Calculated properties

Crystal  Case  Functional  Remark  Result
3-atom Ru cluster on bare Si0.5Ge0.5(100), with buckled dimers (p(2×2))  putative ground state, reactive adsorption included  DFT-PBEsol  the same calculation in r2SCAN+rVV10 missed its lab check; may include a change of the surface itself; an atom lies within the surface; it reacts with the surface, and a lower structure may well be missing  binding energy per atom relative to isolated adatoms (positive = bound) 1.40 eV; E/atom above the bulk metal 0.39 eV; binding energy per atom relative to free atoms (positive = bound) 7.37 eV
isolated slab with 8 metal-atom layers built from bulk ferroelectric Pca21 HfO$_2$ in the (011) orientation  polar axis [001], positive face: F⁻ added, negative face: O → F, 2 each per 37 Å²  one-shot HSE06 on r2SCAN+rVV10 orbitals and geometries  not checked against measurements; it may have no barrier to the lower form; only metastable; the k-mesh can miss a band edge  ionization energy (IE) of the surface toward which the polarization points 6.97 eV; IP on the negative side of the polarization 6.61 eV; P+ surface electron affinity 1.74 eV; P− surface electron affinity 1.38 eV; calculated electronic band gap (counting any surface states) 5.2 eV